Calculated properties

thallium hexafluoroarsenate (No. 148)
functional: r²SCAN shifted to the HSE06 gap
photon energy hν at the 1 per micron onset of direct absorption: 6.37 eV
calculated excess of the optical onset over the energy gap: 0.12 eV
photon energy hν at the 10 per micron onset of direct absorption: 6.42 eV
α_direct at λ = 589 nm: 0.00 per μm
η_max of an ideal 0.5 μm thick solar cell (direct transitions only): 0.0 %

Nb12O29(SeO4) (C2)
functional: r²SCAN shifted to the HSE06 gap
photon energy hν at the 1 per micron onset of direct absorption: 4.21 eV
calculated excess of the optical onset over the energy gap: 0.74 eV
photon energy hν at the 10 per micron onset of direct absorption: 4.48 eV
α_direct at λ = 589 nm: 0.00 per μm
η_max of an ideal 0.5 μm thick solar cell (direct transitions only): 0.1 %

ordered Sr0.5Ca0.5F2 (No. 123)
functional: r²SCAN shifted to the HSE06 gap
photon energy hν at the 1 per micron onset of direct absorption: 9.25 eV
calculated excess of the optical onset over the energy gap: 0.19 eV
photon energy hν at the 10 per micron onset of direct absorption: 9.85 eV
α_direct at λ = 589 nm: 0.00 per μm
η_max of an ideal 0.5 μm thick solar cell (direct transitions only): 0.0 %

MgCl2·12H2O (No. 14)
functional: r²SCAN+rVV10 shifted to the HSE06 gap
photon energy hν at the 1 per micron onset of direct absorption: 7.05 eV
calculated excess of the optical onset over the energy gap: 0.11 eV
photon energy hν at the 10 per micron onset of direct absorption: 7.84 eV
α_direct at λ = 589 nm: 0.00 per μm
η_max of an ideal 0.5 μm thick solar cell (direct transitions only): 0.0 %

FrRb4F5 (No. 12)
functional: r²SCAN shifted to the HSE06 gap
photon energy hν at the 1 per micron onset of direct absorption: 7.40 eV
calculated excess of the optical onset over the energy gap: 0.25 eV
photon energy hν at the 10 per micron onset of direct absorption: 8.24 eV
α_direct at λ = 589 nm: 0.00 per μm
η_max of an ideal 0.5 μm thick solar cell (direct transitions only): 0.0 %

SrCoF6 (C2/m)
functional: r²SCAN+U shifted to the HSE06 gap
photon energy hν at the 1 per micron onset of direct absorption: 3.79 eV
calculated excess of the optical onset over the energy gap: 0.13 eV
photon energy hν at the 10 per micron onset of direct absorption: 4.45 eV
α_direct at λ = 589 nm: 0.00 per μm
η_max of an ideal 0.5 μm thick solar cell (direct transitions only): 0.3 %

C14H12F12I2N2 (No. 2)
functional: r²SCAN+rVV10 shifted to the HSE06 gap
photon energy hν at the 1 per micron onset of direct absorption: 5.15 eV
calculated excess of the optical onset over the energy gap: 0.03 eV
photon energy hν at the 10 per micron onset of direct absorption: 6.39 eV
α_direct at λ = 589 nm: 0.00 per μm
η_max of an ideal 0.5 μm thick solar cell (direct transitions only): 0.0 %

YOAt (P4/nmm)
functional: r²SCAN shifted to the HSE06 gap+SOC
photon energy hν at the 1 per micron onset of direct absorption: 3.23 eV
calculated excess of the optical onset over the energy gap: 0.31 eV
photon energy hν at the 10 per micron onset of direct absorption: 4.02 eV
α_direct at λ = 589 nm: 0.00 per μm
η_max of an ideal 0.5 μm thick solar cell (direct transitions only): 2.5 %

Ga2GeS4 (No. 66)
functional: r²SCAN shifted to the HSE06 gap
photon energy hν at the 1 per micron onset of direct absorption: 2.98 eV
calculated excess of the optical onset over the energy gap: 0.20 eV
photon energy hν at the 10 per micron onset of direct absorption: 3.10 eV
α_direct at λ = 589 nm: 0.00 per μm
η_max of an ideal 0.5 μm thick solar cell (direct transitions only): 4.7 %

Li2AcReN4 (No. 31)
functional: r²SCAN shifted to the HSE06 gap
photon energy hν at the 1 per micron onset of direct absorption: 3.61 eV
calculated excess of the optical onset over the energy gap: 0.10 eV
photon energy hν at the 10 per micron onset of direct absorption: 3.77 eV
α_direct at λ = 589 nm: 0.00 per μm
η_max of an ideal 0.5 μm thick solar cell (direct transitions only): 0.8 %

gallium tantalate (No. 33)
functional: r²SCAN shifted to the HSE06 gap
photon energy hν at the 1 per micron onset of direct absorption: 5.01 eV
calculated excess of the optical onset over the energy gap: 0.11 eV
photon energy hν at the 10 per micron onset of direct absorption: 5.57 eV
α_direct at λ = 589 nm: 0.00 per μm
η_max of an ideal 0.5 μm thick solar cell (direct transitions only): 0.0 %

Cu(OTf)2 (No. 2)
functional: r²SCAN+rVV10 shifted to the HSE06 gap
photon energy hν at the 1 per micron onset of direct absorption: 4.11 eV
calculated excess of the optical onset over the energy gap: 0.03 eV
photon energy hν at the 10 per micron onset of direct absorption: 5.10 eV
α_direct at λ = 589 nm: 0.00 per μm
η_max of an ideal 0.5 μm thick solar cell (direct transitions only): 0.0 %

Ra2MnCl6 (No. 14)
functional: r²SCAN+U+rVV10 shifted to the HSE06 gap
photon energy hν at the 1 per micron onset of direct absorption: 6.09 eV
calculated excess of the optical onset over the energy gap: 0.80 eV
photon energy hν at the 10 per micron onset of direct absorption: 6.70 eV
α_direct at λ = 589 nm: 0.00 per μm
η_max of an ideal 0.5 μm thick solar cell (direct transitions only): 0.0 %

ZrH2Cl6 (C2/c)
functional: r²SCAN+rVV10 shifted to the HSE06 gap
photon energy hν at the 1 per micron onset of direct absorption: 4.83 eV
calculated excess of the optical onset over the energy gap: 0.13 eV
photon energy hν at the 10 per micron onset of direct absorption: 5.09 eV
α_direct at λ = 589 nm: 0.00 per μm
η_max of an ideal 0.5 μm thick solar cell (direct transitions only): 0.0 %

C14H8N2 (No. 14)
functional: r²SCAN+rVV10 shifted to the HSE06 gap
photon energy hν at the 1 per micron onset of direct absorption: 3.06 eV
calculated excess of the optical onset over the energy gap: 0.21 eV
photon energy hν at the 10 per micron onset of direct absorption: 3.11 eV
α_direct at λ = 589 nm: 0.00 per μm
η_max of an ideal 0.5 μm thick solar cell (direct transitions only): 3.6 %

ordered Mg0.5Zn0.5S (No. 33)
functional: r²SCAN shifted to the HSE06 gap
photon energy hν at the 1 per micron onset of direct absorption: 4.05 eV
calculated excess of the optical onset over the energy gap: 0.02 eV
photon energy hν at the 10 per micron onset of direct absorption: 5.10 eV
α_direct at λ = 589 nm: 0.00 per μm
η_max of an ideal 0.5 μm thick solar cell (direct transitions only): 0.0 %

MgZn2WN4 (I-42m)
functional: r²SCAN shifted to the HSE06 gap
photon energy hν at the 1 per micron onset of direct absorption: 3.68 eV
calculated excess of the optical onset over the energy gap: 0.08 eV
photon energy hν at the 10 per micron onset of direct absorption: 4.42 eV
α_direct at λ = 589 nm: 0.00 per μm
η_max of an ideal 0.5 μm thick solar cell (direct transitions only): 0.6 %

CaLaNS (No. 160)
functional: r²SCAN shifted to the HSE06 gap
photon energy hν at the 1 per micron onset of direct absorption: 2.97 eV
calculated excess of the optical onset over the energy gap: 0.08 eV
photon energy hν at the 10 per micron onset of direct absorption: 3.44 eV
α_direct at λ = 589 nm: 0.00 per μm
η_max of an ideal 0.5 μm thick solar cell (direct transitions only): 4.7 %

vanadium monosulfide (No. 63)
functional: r²SCAN shifted to the HSE06 gap
photon energy hν at the 1 per micron onset of direct absorption: 2.84 eV
calculated excess of the optical onset over the energy gap: 0.17 eV
photon energy hν at the 10 per micron onset of direct absorption: 2.97 eV
α_direct at λ = 589 nm: 0.00 per μm
η_max of an ideal 0.5 μm thick solar cell (direct transitions only): 6.3 %

CuMgGe2O6 (No. 15)
functional: r²SCAN shifted to the HSE06 gap
photon energy hν at the 1 per micron onset of direct absorption: 3.58 eV
calculated excess of the optical onset over the energy gap: 0.00 eV
photon energy hν at the 10 per micron onset of direct absorption: 4.33 eV
α_direct at λ = 589 nm: 0.00 per μm
η_max of an ideal 0.5 μm thick solar cell (direct transitions only): 0.8 %

Zn2Se3O8 (No. 15)
functional: r²SCAN shifted to the HSE06 gap
photon energy hν at the 1 per micron onset of direct absorption: 5.35 eV
calculated excess of the optical onset over the energy gap: 0.03 eV
photon energy hν at the 10 per micron onset of direct absorption: 5.41 eV
α_direct at λ = 589 nm: 0.00 per μm
η_max of an ideal 0.5 μm thick solar cell (direct transitions only): 0.0 %

KUTaO6 (No. 74)
functional: r²SCAN shifted to the HSE06 gap+SOC
photon energy hν at the 1 per micron onset of direct absorption: 3.47 eV
calculated excess of the optical onset over the energy gap: 0.22 eV
photon energy hν at the 10 per micron onset of direct absorption: 4.34 eV
α_direct at λ = 589 nm: 0.00 per μm
η_max of an ideal 0.5 μm thick solar cell (direct transitions only): 1.3 %

BaMgBr4 (No. 88)
functional: r²SCAN+rVV10 shifted to the HSE06 gap
photon energy hν at the 1 per micron onset of direct absorption: 5.57 eV
calculated excess of the optical onset over the energy gap: 0.06 eV
photon energy hν at the 10 per micron onset of direct absorption: 6.10 eV
α_direct at λ = 589 nm: 0.00 per μm
η_max of an ideal 0.5 μm thick solar cell (direct transitions only): 0.0 %

RbLuCoO3 (No. 63)
functional: r²SCAN+U shifted to the HSE06 gap
photon energy hν at the 1 per micron onset of direct absorption: 3.61 eV
calculated excess of the optical onset over the energy gap: 0.03 eV
photon energy hν at the 10 per micron onset of direct absorption: 5.10 eV
α_direct at λ = 589 nm: 0.00 per μm
η_max of an ideal 0.5 μm thick solar cell (direct transitions only): 0.7 %

DyOF (R-3m)
functional: r²SCAN shifted to the HSE06 gap
remark: 4f levels left out
photon energy hν at the 1 per micron onset of direct absorption: 6.68 eV
calculated excess of the optical onset over the energy gap: 0.02 eV
photon energy hν at the 10 per micron onset of direct absorption: 7.71 eV
α_direct at λ = 589 nm: 0.00 per μm
η_max of an ideal 0.5 μm thick solar cell (direct transitions only): 0.0 %

TlEuI3 (No. 63)
functional: r²SCAN+rVV10 shifted to the HSE06 gap
photon energy hν at the 1 per micron onset of direct absorption: 2.99 eV
calculated excess of the optical onset over the energy gap: 0.10 eV
photon energy hν at the 10 per micron onset of direct absorption: 3.79 eV
α_direct at λ = 589 nm: 0.00 per μm
η_max of an ideal 0.5 μm thick solar cell (direct transitions only): 4.6 %

C17H10FN3O2 (P-1)
functional: r²SCAN+rVV10 shifted to the HSE06 gap
photon energy hν at the 1 per micron onset of direct absorption: 3.11 eV
calculated excess of the optical onset over the energy gap: 0.00 eV
photon energy hν at the 10 per micron onset of direct absorption: 3.16 eV
α_direct at λ = 589 nm: 0.00 per μm
η_max of an ideal 0.5 μm thick solar cell (direct transitions only): 3.4 %

NiCoGeO4 (No. 74)
functional: r²SCAN+U shifted to the HSE06 gap
photon energy hν at the 1 per micron onset of direct absorption: 4.25 eV
calculated excess of the optical onset over the energy gap: 0.97 eV
photon energy hν at the 10 per micron onset of direct absorption: 4.79 eV
α_direct at λ = 589 nm: 0.00 per μm
η_max of an ideal 0.5 μm thick solar cell (direct transitions only): 0.1 %

BaCoF5 (No. 12)
functional: r²SCAN+U shifted to the HSE06 gap
photon energy hν at the 1 per micron onset of direct absorption: 4.79 eV
calculated excess of the optical onset over the energy gap: 0.73 eV
photon energy hν at the 10 per micron onset of direct absorption: 5.00 eV
α_direct at λ = 589 nm: 0.00 per μm
η_max of an ideal 0.5 μm thick solar cell (direct transitions only): 0.0 %

GdCoTeO6 (P-31c)
functional: r²SCAN+U shifted to the HSE06 gap
photon energy hν at the 1 per micron onset of direct absorption: 4.62 eV
calculated excess of the optical onset over the energy gap: 0.03 eV
photon energy hν at the 10 per micron onset of direct absorption: 4.84 eV
α_direct at λ = 589 nm: 0.00 per μm
η_max of an ideal 0.5 μm thick solar cell (direct transitions only): 0.0 %

KLiYF5 (P21/c)
functional: r²SCAN shifted to the HSE06 gap
photon energy hν at the 1 per micron onset of direct absorption: 9.63 eV
calculated excess of the optical onset over the energy gap: 0.06 eV
photon energy hν at the 10 per micron onset of direct absorption: 10.41 eV
α_direct at λ = 589 nm: 0.00 per μm
η_max of an ideal 0.5 μm thick solar cell (direct transitions only): 0.0 %

CaZnSnF6 (P312)
functional: r²SCAN shifted to the HSE06 gap
photon energy hν at the 1 per micron onset of direct absorption: 5.15 eV
calculated excess of the optical onset over the energy gap: 0.28 eV
photon energy hν at the 10 per micron onset of direct absorption: 5.35 eV
α_direct at λ = 589 nm: 0.00 per μm
η_max of an ideal 0.5 μm thick solar cell (direct transitions only): 0.0 %